Relaxed structures from a DFT study of these cases:
- H2 adsorbed on amorphous TiO2 with 4.1 OH per nm², carrying the product of O-H* + RuCp2 → O-Ru(C5H5)* + CpH
- the reaction Ru(C5H5)* + H2 → RuH(C5H5)* + H* (with that H on an atom that held the fragment) on amorphous TiO2 with 4.1 OH per nm², carrying the product of O-H* + RuCp2 → O-Ru(C5H5)* + CpH
- the reaction Ru(C5H5)* + H2 → RuH* + CpH on amorphous TiO2 with 4.1 OH per nm², carrying the product of O-H* + RuCp2 → O-Ru(C5H5)* + CpH

They can include metastable forms and reference structures, such as a clean host or a free molecule. Learned potentials proposed many of the starting structures, and made any amorphous part.

A slab (C5H10O75RuTi36), relaxed in r2SCAN+rVV10 with the first 47 atoms held:
127
Lattice="13 0 0 -6.5 11.2583 0 0 0 27.5" pbc="T T F"
O 7.145 3.862 6
O -3.152 5.491 6.403
O 4.19 3.112 6.476
O 3.922 0.177 6.751
Ti 8.773 4.061 6.781
O -2.293 8.465 6.923
O 9.6 2.466 7.042
Ti 5.65 3.967 7.07
Ti -2.344 6.75 7.476
Ti 3.905 1.723 7.724
O 5.365 5.664 7.66
Ti -2.189 10.043 7.885
O -0.652 6.258 7.987
Ti 9.406 1.253 8.396
O 8.118 4.448 8.43
O 4.618 8.38 8.356
O 4.009 11.092 8.418
O 5.609 2.754 8.466
O 7.615 0.843 8.588
O 2.293 1.978 8.579
O -0.467 9.516 8.633
O -3.709 9.711 8.83
Ti 5.281 6.845 9.042
O 4.681 0.531 9.054
O -3.212 6.684 9.059
O 7.301 7.459 9.077
O 1.489 4.777 9.332
O 6.505 10.214 9.358
Ti 4.756 9.804 9.48
Ti 6.247 1.338 9.596
Ti 8.244 5.801 9.605
Ti 0.102 5.889 9.558
Ti -5.104 9.102 9.731
O 9.808 2.031 9.946
O 3.756 6.204 9.909
Ti 1.299 1.832 10.098
Ti 0.307 9.35 10.187
O 2.165 9.78 10.227
O -0.526 1.768 10.281
O 6.402 5.481 10.282
O 0.693 7.411 10.531
Ti 2.87 4.807 10.566
O -1.097 5.112 10.661
O 4.293 3.589 10.766
O 5.373 8.192 10.752
O -0.17 11.157 10.923
O 1.778 0.325 10.963
O 6.772 2.572 11.075
Ti 10.994 1.438 11.205
O 8.897 5.052 11.158
O 1.802 3.09 11.331
O -1.384 8.984 11.272
O 4.383 10.735 11.275
Ti 5.804 4.264 11.452
O -4.429 8.764 11.464
Ti -2.453 4.954 11.833
Ti 2.662 10.145 11.961
O 1.954 5.502 12.113
O 8.752 0.728 12.153
O 10.673 3.069 12.153
Ti 1.511 7.301 12.296
Ti -2.837 8.578 12.321
O 4.671 5.569 12.383
Ti 5.078 7.49 12.352
O 3.127 8.109 12.358
O 0.93 9.344 12.427
O -2.428 6.77 12.515
Ti -0.741 10.422 12.621
Ti 2.178 0.13 12.737
Ti 7.444 1.854 12.686
O -2.69 10.62 12.716
O 6.807 6.935 12.967
O 11.919 1.237 13.072
Ti 1.889 3.464 13.201
O 6.347 3.888 13.322
O 5.522 8.977 13.382
O 6.252 0.746 13.473
O 2.248 1.706 13.548
O -5.521 10.389 13.725
O -2.189 4.764 13.785
Ti -1.439 2.991 13.876
O 0.507 6.908 13.868
Ti 7.358 8.363 13.896
Ti 5.351 10.808 13.894
O 0.283 3.673 13.96
H 0.243 5.979 13.973
O -3.745 8.173 14.038
O -1.164 9.177 13.977
O 3.418 10.431 13.96
O 8.378 2.583 14.145
Ti 4.802 4.964 14.217
O 3.244 4.089 14.263
Ti -2.912 6.427 14.422
O 4.483 6.718 14.699
H 7.1 0.36 14.995
O 8.534 5.619 15.008
Ti 7.513 4.145 15.063
Ti -0.387 8.276 15.32
O 10.782 2.438 15.382
O 1.392 8.865 15.394
O 7.848 0.326 15.62
O -1.632 6.866 15.558
O 6.807 8.295 15.645
Ti 2.707 10.034 15.619
H -2.664 10.869 15.64
O 5.592 11.036 15.567
O 5.895 4.612 15.702
Ti 9.076 1.862 15.812
Ru -5.462 10.386 15.996
Ti 5.101 7.664 16.145
H 2.233 1.741 16.2
C -3.447 10.905 16.383
O 3.92 8.953 16.48
O 8.199 3.202 16.552
C 2.193 0.77 16.669
O 9.838 0.335 16.815
H 10.814 0.279 16.776
O -0.848 9.164 16.836
H -3.37 8.843 17.228
C -3.824 9.821 17.225
H -0.338 9.868 17.247
H 5.568 5.717 17.424
O 5.23 6.611 17.593
C 1.291 0.357 17.699
C -4.929 10.256 18.04
H 0.483 0.951 18.1
H -5.455 9.661 18.77

A slab (H6O75RuTi36), relaxed in r2SCAN+rVV10 with the first 47 atoms held:
118
Lattice="13 0 0 -6.5 11.2583 0 0 0 27.5" pbc="T T F"
O 7.145 3.862 6
O -3.152 5.491 6.403
O 4.19 3.112 6.476
O 3.922 0.177 6.751
Ti 8.773 4.061 6.781
O -2.293 8.465 6.923
O 9.6 2.466 7.042
Ti 5.65 3.967 7.07
Ti -2.344 6.75 7.476
Ti 3.905 1.723 7.724
O 5.365 5.664 7.66
Ti -2.189 10.043 7.885
O -0.652 6.258 7.987
Ti 9.406 1.253 8.396
O 8.118 4.448 8.43
O 4.618 8.38 8.356
O 4.009 11.092 8.418
O 5.609 2.754 8.466
O 7.615 0.843 8.588
O 2.293 1.978 8.579
O -0.467 9.516 8.633
O -3.709 9.711 8.83
Ti 5.281 6.845 9.042
O 4.681 0.531 9.054
O -3.212 6.684 9.059
O 7.301 7.459 9.077
O 1.489 4.777 9.332
O 6.505 10.214 9.358
Ti 4.756 9.804 9.48
Ti 6.247 1.338 9.596
Ti 8.244 5.801 9.605
Ti 0.102 5.889 9.558
Ti -5.104 9.102 9.731
O 9.808 2.031 9.946
O 3.756 6.204 9.909
Ti 1.299 1.832 10.098
Ti 0.307 9.35 10.187
O 2.165 9.78 10.227
O -0.526 1.768 10.281
O 6.402 5.481 10.282
O 0.693 7.411 10.531
Ti 2.87 4.807 10.566
O -1.097 5.112 10.661
O 4.293 3.589 10.766
O 5.373 8.192 10.752
O -0.17 11.157 10.923
O 1.778 0.325 10.963
O 6.772 2.57 11.084
O 8.898 5.022 11.144
Ti 10.993 1.421 11.197
O -1.393 8.974 11.21
O 1.803 3.085 11.34
O 4.376 10.727 11.265
Ti 5.8 4.272 11.459
O -4.445 8.789 11.511
Ti -2.454 4.933 11.825
Ti 2.665 10.12 11.958
O 1.948 5.511 12.104
O 8.759 0.714 12.165
O 10.684 3.043 12.155
Ti 1.496 7.296 12.301
Ti 5.066 7.489 12.349
Ti -2.778 8.578 12.312
O 4.652 5.574 12.373
O 3.114 8.127 12.375
O 0.921 9.355 12.418
O -2.456 6.754 12.485
Ti -0.74 10.46 12.608
Ti 2.203 0.162 12.734
Ti 7.465 1.85 12.684
O -2.662 10.662 12.669
O 6.82 6.95 12.826
O 11.929 1.188 13.076
Ti 1.902 3.462 13.217
O 6.332 3.917 13.332
O 5.557 9.014 13.331
O 6.256 0.751 13.477
O 2.29 1.721 13.581
Ti 7.434 8.394 13.686
O -5.473 10.443 13.744
O -2.163 4.756 13.77
O -1.228 9.092 13.839
Ti -1.433 2.981 13.872
O 0.481 6.902 13.853
Ti 5.359 10.808 13.939
O 0.286 3.653 13.957
H 0.241 5.97 13.984
O -3.717 8.174 14.04
O 3.454 10.454 14.012
O 8.378 2.603 14.135
Ti 4.8 5.001 14.225
O 3.224 4.155 14.272
Ti -2.911 6.414 14.406
O 4.552 6.779 14.661
H 7.049 0.408 15.038
O 8.549 5.591 14.977
Ti 7.496 4.148 15.062
Ti -0.461 8.317 15.278
O 10.788 2.414 15.368
O 1.285 8.912 15.386
O 6.966 7.944 15.469
O 7.839 0.373 15.605
O -1.641 6.853 15.551
Ti 2.644 10.049 15.64
O 5.883 4.633 15.71
O 5.719 11.183 15.65
Ti 9.068 1.873 15.813
Ru 7.017 9.825 15.927
Ti 5.156 7.737 16.13
O 3.854 8.961 16.417
O 8.196 3.214 16.547
O -1.057 9.262 16.707
O 9.807 0.336 16.823
H 10.778 0.284 16.874
H -1.878 9.08 17.172
H 6.43 9.379 17.331
H 5.52 5.752 17.354
O 5.204 6.653 17.543

A slab (C5H10O75RuTi36), relaxed in r2SCAN+rVV10 with the first 47 atoms held:
127
Lattice="13 0 0 -6.5 11.2583 0 0 0 27.5" pbc="T T F"
O 7.145 3.862 6
O -3.152 5.491 6.403
O 4.19 3.112 6.476
O 3.922 0.177 6.751
Ti 8.773 4.061 6.781
O -2.293 8.465 6.923
O 9.6 2.466 7.042
Ti 5.65 3.967 7.07
Ti -2.344 6.75 7.476
Ti 3.905 1.723 7.724
O 5.365 5.664 7.66
Ti -2.189 10.043 7.885
O -0.652 6.258 7.987
Ti 9.406 1.253 8.396
O 8.118 4.448 8.43
O 4.618 8.38 8.356
O 4.009 11.092 8.418
O 5.609 2.754 8.466
O 7.615 0.843 8.588
O 2.293 1.978 8.579
O -0.467 9.516 8.633
O -3.709 9.711 8.83
Ti 5.281 6.845 9.042
O 4.681 0.531 9.054
O -3.212 6.684 9.059
O 7.301 7.459 9.077
O 1.489 4.777 9.332
O 6.505 10.214 9.358
Ti 4.756 9.804 9.48
Ti 6.247 1.338 9.596
Ti 8.244 5.801 9.605
Ti 0.102 5.889 9.558
Ti -5.104 9.102 9.731
O 9.808 2.031 9.946
O 3.756 6.204 9.909
Ti 1.299 1.832 10.098
Ti 0.307 9.35 10.187
O 2.165 9.78 10.227
O -0.526 1.768 10.281
O 6.402 5.481 10.282
O 0.693 7.411 10.531
Ti 2.87 4.807 10.566
O -1.097 5.112 10.661
O 4.293 3.589 10.766
O 5.373 8.192 10.752
O -0.17 11.157 10.923
O 1.778 0.325 10.963
O 6.776 2.576 11.073
Ti 10.994 1.437 11.204
O 8.899 5.054 11.158
O 1.802 3.088 11.333
O -1.377 8.981 11.292
O 4.381 10.737 11.269
Ti 5.805 4.265 11.452
O -4.447 8.75 11.464
Ti -2.451 4.953 11.833
Ti 2.665 10.144 11.962
O 1.956 5.504 12.113
O 8.754 0.723 12.161
O 10.673 3.068 12.156
Ti 1.51 7.302 12.296
Ti -2.853 8.575 12.305
O 4.668 5.575 12.377
Ti 5.074 7.494 12.352
O 3.128 8.112 12.359
O 0.932 9.342 12.426
O -2.425 6.773 12.508
Ti -0.738 10.419 12.636
Ti 2.186 0.136 12.738
Ti 7.446 1.857 12.684
O -2.693 10.596 12.723
O 6.805 6.927 12.969
O 11.935 1.236 13.066
Ti 1.901 3.464 13.204
O 6.344 3.897 13.321
O 5.545 8.99 13.363
O 6.238 0.763 13.461
O 2.271 1.708 13.553
O -5.5 10.392 13.732
O -2.158 4.774 13.781
O 0.475 6.896 13.849
Ti -1.428 2.992 13.872
H 0.201 5.969 13.942
Ti 7.365 8.358 13.881
Ti 5.372 10.817 13.903
O 0.298 3.667 13.964
O -3.73 8.182 14.029
O 3.452 10.435 13.967
O 8.383 2.601 14.133
O -1.113 9.247 14.058
Ti 4.807 4.976 14.213
O 3.253 4.095 14.267
Ti -2.891 6.434 14.419
O 4.477 6.733 14.687
H 7.096 0.347 15.001
O 8.556 5.624 15.006
Ti 7.522 4.158 15.057
Ti -0.317 8.274 15.335
O 1.465 8.822 15.337
O 10.785 2.445 15.372
O 7.88 0.322 15.578
O -1.632 6.895 15.56
O 6.808 8.283 15.629
Ti 2.725 10.036 15.619
H -2.612 10.581 15.623
O 5.649 11.058 15.57
O 5.907 4.644 15.696
Ti 9.077 1.866 15.8
Ru -5.43 10.34 16.002
Ti 5.103 7.659 16.142
H 2.496 1.588 16.197
C -3.383 10.687 16.374
O 8.196 3.205 16.541
O 3.958 8.975 16.482
C 2.371 0.627 16.672
H 10.834 0.304 16.769
O 9.858 0.353 16.801
O -0.66 9.097 16.912
H -3.555 8.604 17.192
C -3.862 9.642 17.221
H 5.564 5.719 17.428
H -1.473 9.085 17.424
O 5.228 6.613 17.597
C 1.433 0.302 17.698
C -4.919 10.18 18.042
H 0.687 0.972 18.1
H -5.493 9.64 18.78

A slab (C5H12O75RuTi36), relaxed in r2SCAN+rVV10 with the first 47 atoms held:
129
Lattice="13 0 0 -6.5 11.2583 0 0 0 27.5" pbc="T T F"
O 7.145 3.862 6
O -3.152 5.491 6.403
O 4.19 3.112 6.476
O 3.922 0.177 6.751
Ti 8.773 4.061 6.781
O -2.293 8.465 6.923
O 9.6 2.466 7.042
Ti 5.65 3.967 7.07
Ti -2.344 6.75 7.476
Ti 3.905 1.723 7.724
O 5.365 5.664 7.66
Ti -2.189 10.043 7.885
O -0.652 6.258 7.987
Ti 9.406 1.253 8.396
O 8.118 4.448 8.43
O 4.618 8.38 8.356
O 4.009 11.092 8.418
O 5.609 2.754 8.466
O 7.615 0.843 8.588
O 2.293 1.978 8.579
O -0.467 9.516 8.633
O -3.709 9.711 8.83
Ti 5.281 6.845 9.042
O 4.681 0.531 9.054
O -3.212 6.684 9.059
O 7.301 7.459 9.077
O 1.489 4.777 9.332
O 6.505 10.214 9.358
Ti 4.756 9.804 9.48
Ti 6.247 1.338 9.596
Ti 8.244 5.801 9.605
Ti 0.102 5.889 9.558
Ti -5.104 9.102 9.731
O 9.808 2.031 9.946
O 3.756 6.204 9.909
Ti 1.299 1.832 10.098
Ti 0.307 9.35 10.187
O 2.165 9.78 10.227
O -0.526 1.768 10.281
O 6.402 5.481 10.282
O 0.693 7.411 10.531
Ti 2.87 4.807 10.566
O -1.097 5.112 10.661
O 4.293 3.589 10.766
O 5.373 8.192 10.752
O -0.17 11.157 10.923
O 1.778 0.325 10.963
O 6.785 2.573 11.06
Ti 10.995 1.43 11.205
O 8.885 5.052 11.162
O 1.788 3.129 11.276
O -1.384 8.972 11.3
O 4.394 10.707 11.298
Ti 5.814 4.249 11.434
O -4.36 8.755 11.42
Ti -2.468 4.952 11.828
Ti 2.666 10.145 11.963
O 8.749 0.727 12.138
O 10.683 3.073 12.118
O 1.968 5.498 12.124
Ti 1.523 7.316 12.293
O 3.131 8.117 12.347
Ti -2.839 8.571 12.348
O 4.731 5.597 12.394
Ti 5.129 7.51 12.393
O 0.924 9.328 12.432
O -2.428 6.759 12.556
Ti -0.747 10.407 12.63
Ti 2.158 0.102 12.731
Ti 7.435 1.841 12.678
O -2.691 10.607 12.743
O 6.858 7.052 12.951
O 11.834 1.227 13.085
Ti 1.795 3.508 13.134
O 6.329 3.832 13.312
O 2.074 1.744 13.382
O 6.236 0.742 13.467
O -5.666 10.332 13.521
O -2.352 4.706 13.784
O 5.404 8.828 13.752
Ti -1.498 2.967 13.877
O 0.187 3.737 13.919
H 0.203 5.935 13.924
O 0.481 6.864 13.853
Ti 5.351 10.779 13.922
O -1.164 9.189 14.032
O 3.383 10.437 13.965
O 8.372 2.556 14.144
O -3.809 8.142 14.083
Ti 7.316 8.387 14.107
O 3.227 3.933 14.202
Ti 4.73 4.869 14.181
Ti -2.968 6.379 14.426
O 4.159 6.545 14.703
H 7.079 0.327 14.993
H 3.775 0.992 15.118
Ti 7.454 4.067 15.071
O 8.454 5.567 15.104
Ti -0.35 8.192 15.279
O 1.394 8.829 15.337
O 10.742 2.45 15.416
O -1.655 6.776 15.504
O 7.841 0.294 15.599
Ti 2.689 10.013 15.608
Ru -5.331 10.928 15.618
O 5.569 11.123 15.574
O 5.828 4.597 15.677
Ti 9.055 1.822 15.824
H 7.251 6.588 15.784
O 6.714 7.415 15.76
H 7.373 9.363 15.843
C 3.065 0.753 15.896
H 1.794 2.602 16.009
Ti 4.816 7.395 16.152
C 2.027 1.613 16.367
O 3.944 8.913 16.423
O 8.108 3.129 16.557
H -2.73 9.999 16.555
C -3.441 10.803 16.655
O 9.827 0.299 16.814
H 10.806 0.252 16.752
O -0.777 8.828 16.939
C 1.334 0.897 17.385
H 4.883 5.456 17.538
H -1.368 8.343 17.52
O 4.598 6.378 17.616
C -4.524 10.899 17.593
H 0.447 1.237 17.9
H -4.817 10.153 18.314
